First-principles data

amorphous InGaZnO4 with an amorphous SiO2 overlayer, O vacancy (charge +2; 3.2 Å into the amorphous SiO2 from the interface; nearest its centre are O at 2.5 Å, Si at 2.8 Å and O at 3.0 Å) in a stack by PBEsol on HSE06 geometries (remark: atoms' shifts narrowly missed their lab check; one small model of the interface; includes a wider rearrangement of the stack; atoms move off their sites) -> initial-state O 1s binding-energy shift caused by the defect (one atom 3.2 Å from the defect's centre) 0.40 eV, initial-state O 1s binding-energy shift caused by the defect (one atom 3.3 Å from the defect's centre) 1.12 eV, initial-state Si 2p binding-energy shift caused by the defect (one atom 3.3 Å from the defect's centre) 1.00 eV, initial-state O 1s binding-energy shift caused by the defect (one atom 3.6 Å from the defect's centre) 0.67 eV, initial-state Si 2p binding-energy shift caused by the defect (one atom 3.6 Å from the defect's centre) 0.87 eV, initial-state Si 2p binding-energy shift caused by the defect (one atom 3.7 Å from the defect's centre) 1.30 eV